First-principles data

BrH$_2$MgP [No. 25] | r2SCAN meta-GGA | ΔE$_f$ -0.65 eV atom⁻¹
Li$_4$O$_5$Re [No. 87] | r2SCAN meta-GGA | density ρ 5.65 g/cc | energy above the lowest-energy combination of other phases 32 meV per atom | cohesive energy per atom 4.88 eV atom⁻¹ | density of states at the Fermi level 0.10 per eV per atom
Br$_2$CCd$_2$N$_2$ [No. 12] | r2SCAN meta-GGA | volume per atom 20.7 Å³/atom
AlSi$_2$YZn [No. 156] | r2SCAN meta-GGA | calculated band gap 0.00 eV
Na2GeTeO6 [R3] | r2SCAN meta-GGA | shear modulus G 49 GPa | Young's modulus (Y) 126 GPa
Ga$_2$Se$_2$SnTe [No. 156] | r2SCAN+rVV10, from the elastic constants | compressional wave speed in the polycrystal 2.86 km s⁻¹ | shear-wave speed in the polycrystal 1.63 km s⁻¹ | Debye characteristic temperature from elastic data 155 K
YCd2 [I4/mmm] | r2SCAN meta-GGA | B$_0$ 62 GPa
Fe$_2$RhSn [No. 216] | DFT (PBE) | ΔE$_f$ -0.09 eV atom⁻¹